Computed values

Formula & Case & Functional & Remark & Result \\
\hline
pristine ruthenium (0001) substrate & C atom (in C9H10O3Ru; bonded to 3 C, and to Ru of the surface) of reacted tricarbonyl(2,3-dimethylbutadiene)ruthenium (split into C8H10O2Ru (on Ru) and CO (on Ru)), coverage 0.99 × 10¹⁴ cm⁻² & r2SCAN ΔSCF on r2SCAN+rVV10 geometries & not checked against measurements; other products may be lower & core-level C 1s binding-energy shift (relative to C bonded to 3 C and Ru in gaseous Ru(dmbd)(CO)3, after adding the adsorbate-free surface's work function) -1.62 eV; initial-state part of the C 1s shift (relative to C bonded to 3 C and Ru in gaseous Ru(dmbd)(CO)3, after adding the adsorbate-free surface's work function) 1.08 eV; final-state (screening) part of the C 1s shift (relative to C bonded to 3 C and Ru in gaseous Ru(dmbd)(CO)3, after adding the adsorbate-free surface's work function) -2.70 eV \\
amorphous SiO2 with 4.1 OH per nm² & C atom (bonded to 3 H and C; one of 2 alike) of intact adsorbed AlMe2(OiPr), coverage 0.69 per nm² & HSE06 ΔSCF on r2SCAN+rVV10 geometries & not checked against measurements; one small patch, and a learned potential made the glass; the surface is metastable, as it has a lower form; at best metastable, as a reacted form is lower & C 1s XPS chemical shift vs. C bonded to 3 H and one C in gaseous Me2Al(OiPr) 0.28 eV \\
amorphous HfO$_{2}$ bearing 6.7 OH groups per square nanometer & C atom (bonded to H and 2 C; one of 4 alike) of intact adsorbed MgCp2, coverage 0.84 × 10¹⁴ cm⁻² & PBEsol ΔSCF on r2SCAN+rVV10 geometries & not checked against measurements; one small patch, and a learned potential made the glass; partly dissociated, with a bond stretched by over 18% & C 1s BE shift from Cp2Mg vapor (reference atom: C bonded to H, 2 C and Mg) -2.20 eV \\
α-Al$_{2}$O$_{3}$ & C interstitial, charge +4, atom: C with 4 O at 1.37 to 1.43 Å and 2 Al at 2.18 to 2.24 Å, part of the defect & r2SCAN ΔSCF & such values missed their lab check; metastable, as the same atoms form a lower defect; less sure, as charge may have moved towards the hole & C 1s BE shift referenced to the carbon-on-aluminum defect with charge +1 2.23 eV; core-hole screening contribution to the C 1s binding-energy shift with respect to substitutional C_Al with charge +1 0.25 eV \\
pristine molybdenum (110) substrate & C atom (in C2H4; bonded to 2 H and C, and to 2 Mo of the surface) of the adsorbed product of the step Et* → CH2=CH2* + H* (earlier: Et is adsorbed alone), coverage 0.89 × 10¹⁴ cm⁻² & PBEsol ΔSCF on r2SCAN+rVV10 geometries & not checked against measurements; the product may have lower forms & C 1s core-level shift relative to C bonded to 3 H and one C in gas-phase C$_{2}$H$_{6}$ after adding the work function of the adsorbate-free surface -1.90 eV \\
Si(100)-2×1 surface saturated with H–Si–Si–OH dimers, all oriented the same way within a row & C atom (in CHF2; bonded to H and 2 F, and to O of the surface) of reacted CF2 (turned into CHF2 (with H from the slab, on O)), coverage 0.85 × 10¹⁴ cm⁻² & PBEsol ΔSCF on r2SCAN+rVV10 geometries & not checked against measurements; other products may be lower; less sure, as electrons probably drifted into a level that the hole pulls down & C 1s BE shift from C with 2 bonded F neighbors in CF$_{2}$ vapor -2.97 eV \\
pristine iridium (111) substrate & C atom (bonded to 3 H and C; C-C 1.53 Å) of intact adsorbed AlEt3, coverage 0.98 × 10¹⁴ cm⁻² & r2SCAN ΔSCF on r2SCAN+rVV10 geometries & not checked against measurements; partly dissociated, with a bond stretched by over 18% & core-level C 1s binding-energy shift (relative to C bonded to 3 H and C in gaseous AlEt3, after adding the adsorbate-free surface's work function) -0.74 eV; initial-state part of the C 1s shift (relative to C bonded to 3 H and C in gaseous AlEt3, after adding the adsorbate-free surface's work function) 1.01 eV; final-state (screening) part of the C 1s shift (relative to C bonded to 3 H and C in gaseous AlEt3, after adding the adsorbate-free surface's work function) -1.75 eV \\